amorphous Si3N4 with 4.3 F and 4.3 NH per nm², band of the N-H stretch of NH bonded to two Si (3 modes per cell), 1.2 nm² cell by rev-vdW-DF2 (remark: such values missed their lab check in r2SCAN+rVV10; one small patch, and a learned potential made the glass) => intensity-weighted harmonic frequency ΣI_iω_i/ΣI_i 3441 1/cm
alpha-alumina, oxygen-site hydrogen, orientationally averaged, -1 charge state, H displaced on relaxation into an interstitial–vacancy-like pair, without phonon–carrier scattering by HSE06 (partly with r²SCAN force constants) + T-matrix and Boltzmann transport (remark: the same calculation in r2SCAN missed its lab check on dopants that give free carriers; the defect's scattering is probably a little low) => critical defect concentration for a 10% drop in κ_L at 300 K 3e+19 per cm³, critical defect concentration for a 50% drop in κ_L at 300 K 4.7e+20 per cm³